Simulation summary

compound  symmetry  case  method  isotropic hyperfine interaction with the oxygen-17 nucleus [MHz]  ¹⁷O axial hyperfine parameter b with A∥ = a + 2b [MHz]  ¹⁷O NQCC [MHz]  net spin within the atom's Voronoi cell [electrons]
monoclinic hafnium oxide  P2_1/c, no. 14  v(O)–F(O), charge -2, spin 1/2, on the O site with 4 Hf at a mean 2.20 Å and the O site with 3 Hf at a mean 2.08 Å, about C1 symmetry, nucleus: O with 4 Hf at 2.10 to 2.26 Å, 2.2 Å from the atom with the most spin  DD-PBE0 on HSE06 geometries  -3.11  -2.61  -0.94  0.046
low quartz (silica)  -  Ga(Si)–C(O), charge 0, spin 1/2, about C1 symmetry, nucleus: O with 2 Si at 1.61 Å, 2.8 Å from the atom with the most spin  PBEsol on HSE06 geometries  -3.86  -2.80  -4.16  0.017
alpha-Al2O3  R-3c  N on O's site next to a vacancy of Al, charge -3, spin 1/2, about C1 symmetry, nucleus: O with 3 Al at 1.76 to 1.85 Å, 2.7 Å from the atom with the most spin  DD-PBE0 on HSE06 geometries  -8.35  -2.65  3.44  0.014